{"compound": "BaIrSiO6", "space_group": "P312", "method": "DFT (r2SCAN)", "mass per unit volume [g/cc]": 6.047, "average nearest-neighbor distance ⟨dNN⟩ [Å]": 1.906, "a-axis length [Å]": 4.977, "c [Å]": 5.808, "⟨dNN⟩ (Si site, 6-fold coordination) [Å]": 1.793}
{"compound": "HfMo4", "space_group": "R-3m", "method": "DFT (PBEsol)", "DOS within ~0.2 eV of EF [states/eV per atom]": 0.513, "isotropic shear modulus μ (Hill approximation) [GPa]": 96.61, "aggregate Young's modulus Y (VRH) [GPa]": 254.9, "single-crystal elastic constant C11 [GPa]": 357.5, "single-crystal elastic constant C12 [GPa]": 168.5, "single-crystal elastic constant C13 [GPa]": 183.9}
{"compound": "Ga2Cu2CaLa", "space_group": "#164", "method": "optB88-vdW", "mean atomic volume [Å^3/atom]": 21.6}
{"compound": "vulcanite copper monotelluride", "system": "+1.5% biaxial strain in the (001) plane", "method": "HSE12s+SOC", "remark": "doubtful", "DOS within ~0.2 eV of EF [states/eV per atom]": 0.299, "mean magnitude of the group velocity on the Fermi surface [10⁵ m/s]": 8.108}
{"compound": "Ru4LuYGe2Si2", "space_group": "#38", "method": "DFT (r2SCAN)", "mass per unit volume [g/cc]": 8.570, "average nearest-neighbor distance ⟨dNN⟩ [Å]": 2.521, "a-axis length [Å]": 5.920, "lattice constant b [Å]": 5.921, "c [Å]": 9.613, "average distance between Y and its 18 nearest neighbours [Å]": 3.242}
{"compound": "Ga2AgCuSe4", "space_group": "#82", "method": "DFT (r2SCAN)", "isotropic shear modulus μ (Hill approximation) [GPa]": 23.90, "aggregate Young's modulus Y (VRH) [GPa]": 63.75, "frequency of the highest optical mode at Γ in the computed cell [1/cm]": 247.9, "mixing energy relative to CuGaSe2 and AgGaSe2 in the I-42d structure [meV per atom]": 10.98, "Poisson's ratio (Hill)": 0.333, "longitudinal sound velocity vl (polycrystalline) [km/s]": 4.141}
{"compound": "CuCaSi3", "space_group": "#107", "method": "DFT (r2SCAN)", "mass per unit volume [g/cc]": 3.704, "average nearest-neighbor distance ⟨dNN⟩ [Å]": 2.519, "a-axis length [Å]": 4.172, "c [Å]": 9.678, "⟨dNN⟩ (Cu site, 5-fold coordination) [Å]": 2.379}
{"compound": "Au5ZrP", "space_group": "#123", "method": "hybrid DFT (HSE06)", "bulk modulus B0 [GPa]": 122}
{"compound": "Au2CdI4", "space_group": "P-42m", "method": "TASK", "calculated direct gap Eg,dir [eV]": 1.905}
{"compound": "Al2B2P3As", "space_group": "P3m1", "system": "+3% shear strain between [0001] and [11-20]", "method": "PET-OMat-S (machine-learned potential)", "strain energy [meV per atom]": 2.275, "shear component of the stress tensor [GPa]": 1.471}
{"compound": "AlZn2SrGe", "space_group": "#42", "method": "DFT (r2SCAN)", "a-axis length [Å]": 6.101, "lattice constant b [Å]": 6.106, "c [Å]": 10.92, "mass per unit volume [g/cc]": 5.191, "average nearest-neighbor distance ⟨dNN⟩ [Å]": 2.712, "average distance between Al and its 5 nearest neighbours [Å]": 2.579}
{"compound": "In3Ca", "space_group": "#221", "method": "DFT (PBEsol)", "single-crystal elastic constant C44 [GPa]": 28.53, "direction-averaged Drude plasma frequency [eV]": 7.230, "orientation-averaged ρλ product [10⁻¹⁶ Ω m²]": 10.12, "Poisson's ratio (Hill)": 0.258, "longitudinal sound velocity vl (polycrystalline) [km/s]": 3.459, "isotropic aggregate VS [km/s]": 1.975}
{"compound": "PdSr3Ba", "space_group": "#221", "method": "TPSS", "remark": "doubtful", "DOS within ~0.2 eV of EF [states/eV per atom]": 0.860}
{"compound": "Al4CoAg3", "space_group": "#123", "method": "r2SCAN+rVV10", "net magnetization [μ_B/atom]": 0.11}
{"compound": "WNbSSe3", "space_group": "#156", "method": "HSE06+D3(BJ)", "DOS within ~0.2 eV of EF [states/eV per atom]": 0.375, "isotropic shear modulus μ (Hill approximation) [GPa]": 45.28, "aggregate Young's modulus Y (VRH) [GPa]": 111.0, "single-crystal elastic constant C11 [GPa]": 210.4, "single-crystal elastic constant C12 [GPa]": 50.96, "single-crystal elastic constant C13 [GPa]": 12.96}
{"compound": "Rb2I2BrCl3", "space_group": "R3m", "method": "PET-MAD-S 1.6 (machine-learned potential)", "isotropic aggregate VS [km/s]": 0.995, "θD from the mean sound velocity [K]": 102.0}
{"compound": "PbMgSSe", "space_group": "#160", "method": "DFT (r2SCAN)", "bulk modulus B0 [GPa]": 62}
{"compound": "Mg2HgS2Se", "space_group": "#160", "method": "hybrid DFT (HSE06)", "remark": "without LO-TO splitting", "highest phonon wavenumber at q = 0 (without LO–TO splitting) [1/cm]": 341}
{"compound": "SnPb4Te5", "space_group": "#139", "method": "DSH", "calculated direct gap Eg,dir [eV]": 0.671, "experiment": "Pb0.8Sn0.2Te (alloy, Fm-3m): band gap = 0.21 eV (300 K, p-type, electrolyte contact, near-surface region, capacitance-voltage extrapolation)"}
{"compound": "Fe5SiAs", "space_group": "P4/mmm", "system": "-1% biaxial strain in the (001) plane", "method": "DFT (PBEsol)", "remark": "without LO-TO splitting", "highest phonon wavenumber at q = 0 (without LO–TO splitting) [1/cm]": 340}
{"compound": "WMoS4", "space_group": "P-6m2", "system": "-3% uniaxial strain along [11-20]", "method": "GFN1-xTB (tight binding)", "remark": "doubtful: it relaxed to a cell whose proportions differ from the given one's by over 8%; without LO-TO splitting", "highest phonon wavenumber at q = 0 (without LO–TO splitting) [1/cm]": 453}
{"compound": "NbZrGe2O8", "space_group": "#71", "system": "at 5 GPa", "method": "r2SCAN+SOC", "DOS within ~0.4 eV of EF [states/eV per atom]": 0.138}
{"compound": "SrP3", "space_group": "#12", "method": "DFT (PBEsol)", "lowest zone-centre optic mode frequency (negative when imaginary) [1/cm]": 70.86}
{"compound": "ZnAg2Sc3", "space_group": "#123", "method": "DFT (r2SCAN)", "remark": "without LO-TO splitting", "highest phonon wavenumber at q = 0 (without LO–TO splitting) [1/cm]": 209}